Computed values

## BaLaNb2O3N3 (P1), (1-10) surface
r2SCAN results
remark: may be polar
surface energy: 1.4 J/m²

## Ti2V4C5 (R-3m)
r2SCAN results
computed bandgap: 0.0 eV